First-principles data

According to r²SCAN, ScAl$_{3}$Ge$_{3}$ (R$\bar{3}$, No. 148) has a real part ε$_{1}$ of the complex permittivity for 633 nm light of 14 and an imaginary part of the dielectric constant at a wavelength of 633 nm of 19.
At the r²SCAN level, Pt2Au2Zn3 (C2/m) shows a real part ε$_{1}$ of the complex permittivity for 633 nm light of -6.4 and an imaginary part of the dielectric constant at a wavelength of 633 nm of 15.
According to r²SCAN, Pd14AgSb (P4/mmm) has a real part ε$_{1}$ of the complex permittivity for 633 nm light of -12 and an imaginary part of the dielectric constant at a wavelength of 633 nm of 20.
At the r2SCAN+rVV10 level, Pt2SbS6 (C2/m) shows a real part ε$_{1}$ of the complex permittivity for 633 nm light of 17 and an imaginary part of the dielectric constant at a wavelength of 633 nm of 5.0.
At the r²SCAN level, Y$_{2}$Pd$_{2}$Ag (P4/mbm, No. 127) shows a real part ε$_{1}$ of the complex permittivity for 633 nm light of -2.9 and an imaginary part of the dielectric constant at a wavelength of 633 nm of 10.
At the r²SCAN level, Ti$_{4}$TaAl$_{3}$ (P4/mmm, No. 123) shows a real part ε$_{1}$ of the complex permittivity for 633 nm light of 0.83 and an imaginary part of the dielectric constant at a wavelength of 633 nm of 22.
According to r²SCAN, YMg$_{9}$Pd$_{3}$ (C2/m, No. 12) has a real part ε$_{1}$ of the complex permittivity for 633 nm light of -12 and an imaginary part of the dielectric constant at a wavelength of 633 nm of 10.
At the r²SCAN level, Sc2AlSi2 (C2/m) shows a real part ε$_{1}$ of the complex permittivity for 633 nm light of 2.8 and an imaginary part of the dielectric constant at a wavelength of 633 nm of 21.
According to r²SCAN, Hf$_{2}$TiRh$_{3}$ (Immm, No. 71) has a real part ε$_{1}$ of the complex permittivity for 633 nm light of 7.2 and an imaginary part of the dielectric constant at a wavelength of 633 nm of 22.
At the r²SCAN level, Rh$_{7}$Al$_{3}$ (C2/m, No. 12) shows a real part ε$_{1}$ of the complex permittivity for 633 nm light of -7.6 and an imaginary part of the dielectric constant at a wavelength of 633 nm of 29.
At the r²SCAN level, Sr2Pd4Ge3As (P-4m2) shows a real part ε$_{1}$ of the complex permittivity for 633 nm light of -9.4 and an imaginary part of the dielectric constant at a wavelength of 633 nm of 11.
According to r²SCAN, NbCo2B2 (I4/mmm) has a real part ε$_{1}$ of the complex permittivity for 633 nm light of -1.8 and an imaginary part of the dielectric constant at a wavelength of 633 nm of 22.
At the r²SCAN level, MgTaMn4 (F-43m) shows a real part ε$_{1}$ of the complex permittivity for 633 nm light of -5.9 and an imaginary part of the dielectric constant at a wavelength of 633 nm of 30.
At the r²SCAN level, Pd$_{7}$Zn$_{3}$ (C2/m, No. 12) shows a real part ε$_{1}$ of the complex permittivity for 633 nm light of -8.7 and an imaginary part of the dielectric constant at a wavelength of 633 nm of 22.
At the r²SCAN level, LaIrSbO (P4/nmm, No. 129) shows a real part ε$_{1}$ of the complex permittivity for 633 nm light of 12 and an imaginary part of the dielectric constant at a wavelength of 633 nm of 11.
At the r²SCAN level, TiCuGe$_{2}$ (P4/nmm, No. 129) shows a real part ε$_{1}$ of the complex permittivity for 633 nm light of 5.5 and an imaginary part of the dielectric constant at a wavelength of 633 nm of 26.
At the r2SCAN+rVV10 level, Y$_{2}$MgTe$_{3}$ (R$\bar{3}$c, No. 167) shows a real part ε$_{1}$ of the complex permittivity for 633 nm light of 0.70 and an imaginary part of the dielectric constant at a wavelength of 633 nm of 4.1.
At the r²SCAN level, RhPtP (Pcca, No. 54) shows a real part ε$_{1}$ of the complex permittivity for 633 nm light of 0.10 and an imaginary part of the dielectric constant at a wavelength of 633 nm of 18.
According to r²SCAN, ScCu$_{5}$Zn$_{7}$ (Imm2, No. 44) has a real part ε$_{1}$ of the complex permittivity for 633 nm light of -16 and an imaginary part of the dielectric constant at a wavelength of 633 nm of 13.
According to r²SCAN, Ti$_{4}$AuGeC$_{2}$ (P$\bar{6}$m2, No. 187) has a real part ε$_{1}$ of the complex permittivity for 633 nm light of 3.9 and an imaginary part of the dielectric constant at a wavelength of 633 nm of 16.
At the r²SCAN level, AcCuO₃ (Pm-3m, No. 221) shows a real part ε$_{1}$ of the complex permittivity for 633 nm light of -3.4 and an imaginary part of the dielectric constant at a wavelength of 633 nm of 7.3.
According to r²SCAN, V$_{6}$Mo$_{5}$As (Immm, No. 71) has a real part ε$_{1}$ of the complex permittivity for 633 nm light of 1.7 and an imaginary part of the dielectric constant at a wavelength of 633 nm of 34.
According to r²SCAN, BaCa$_{2}$Ga$_{2}$ (I4/mmm, No. 139) has a real part ε$_{1}$ of the complex permittivity for 633 nm light of -6.7 and an imaginary part of the dielectric constant at a wavelength of 633 nm of 15.
At the r²SCAN level, ScNbPt$_{6}$ (P4/mmm, No. 123) shows a real part ε$_{1}$ of the complex permittivity for 633 nm light of 24 and an imaginary part of the dielectric constant at a wavelength of 633 nm of 40.
At the r²SCAN level, Mg$_{4}$In$_{4}$Ga (I4/mmm, No. 139) shows a real part ε$_{1}$ of the complex permittivity for 633 nm light of -39 and an imaginary part of the dielectric constant at a wavelength of 633 nm of 26.
According to r²SCAN, LaRhGe (P21/c) has a real part ε$_{1}$ of the complex permittivity for 633 nm light of 9.3 and an imaginary part of the dielectric constant at a wavelength of 633 nm of 23.
At the r²SCAN level, TiRhP (P$\bar{6}$2m, No. 189) shows a real part ε$_{1}$ of the complex permittivity for 633 nm light of 3.8 and an imaginary part of the dielectric constant at a wavelength of 633 nm of 17.
At the r²SCAN level, Ni$_{4}$AlSi (C2/m, No. 12) shows a real part ε$_{1}$ of the complex permittivity for 633 nm light of -5.3 and an imaginary part of the dielectric constant at a wavelength of 633 nm of 11.
According to r²SCAN, CaAu7Ga2Sn2 (Cmmm) has a real part ε$_{1}$ of the complex permittivity for 633 nm light of -19 and an imaginary part of the dielectric constant at a wavelength of 633 nm of 25.
According to r²SCAN, Y$_{3}$Co$_{2}$Ni (P4/mmm, No. 123) has a real part ε$_{1}$ of the complex permittivity for 633 nm light of 2.7 and an imaginary part of the dielectric constant at a wavelength of 633 nm of 17.
At the r²SCAN level, Sr2YPt4Zn3 (P-4m2) shows a real part ε$_{1}$ of the complex permittivity for 633 nm light of -5.0 and an imaginary part of the dielectric constant at a wavelength of 633 nm of 16.
At the r²SCAN level, Sc$_{2}$Mg$_{3}$Ag$_{3}$ (R3m, No. 160) shows a real part ε$_{1}$ of the complex permittivity for 633 nm light of -4.4 and an imaginary part of the dielectric constant at a wavelength of 633 nm of 11.